DFT results

DFT-r2SCAN gives Pb₂CoNpO₈ (space group Cmmm) an electron effective mass me* along the c direction of 0.82 m_0, an electron effective mass along b of 3.4 m_0 and an effective mass of electrons along the crystallographic a axis of 4.4 m_0.
r2SCAN+U predicts that CaLaMo2O8 (space group I-4) has a mn* parallel to the (001) plane of 3.6 m_0 and an electron effective mass me* along the c direction of 6.4 m_0.
r2SCAN+rVV10 predicts that C5H4O3N2 (space group Cmc21) has an electron effective mass along b of 2.4 m_0, an effective mass of electrons along the crystallographic a axis of 5.0 m_0 and an electron effective mass me* along the c direction of 5.1 m_0.
r2SCAN+rVV10 predicts that Rb₂MnCrS₄ (space group Fddd) has an effective mass of electrons along the crystallographic a axis of 48 m_0.
r2SCAN+U predicts that CoPtF₆ (space group P-31c) has a mn* parallel to the (001) plane of 4.3 m_0 and an electron effective mass me* along the c direction of 1.7 m_0.
r2SCAN+rVV10 predicts that C₁₆H₁₅NO₈ (space group P-1) has an electron effective mass at 7° from the normal to the bc plane of 1.3 m_0 and an electron effective mass along b of 4.6 m_0.
DFT-r2SCAN predicts that TlAg2(CO3)2 (space group P-1) has an effective mass of electrons along the crystallographic a axis of 1.1 m_0 and an electron mass 5° off the [01−1] direction of 25 m_0.
r2SCAN+rVV10 predicts that K₂LiAsBr₆ (space group R-3) has a mn* parallel to the (001) plane of 0.88 m_0 and an electron effective mass me* along the c direction of 0.54 m_0.